Calculated properties

crystal	case	method	remark	onset energy of the oxygen K-edge NEXAFS spectrum at the 0.25 Mb level [eV]	centre of gravity of the oxygen K-edge X-ray absorption spectrum over 528–548 eV [eV]	energy position of peak 1 of 3 in the O K-edge X-ray absorption near-edge structure [eV]	energy of the 2nd of 3 peaks in the O K-edge XANES [eV]	O K-edge XANES peak position (peak 3 of 3) [eV]
InGaZnO4 in the amorphous phase	O atom (neighbours Ga at 1.85 Å (which has 4 O), Zn at 1.95 Å (5 O), Ga at 2.00 Å (5 O)), melt-quench model no. 6, without defects, 1 eV smearing, energy calibration from the experimental ZnO peak position	LAK with a full core hole on r2SCAN geometries	such values missed their lab check; a learned potential made the glass	531.95	538.79	534.7	538.7	543.1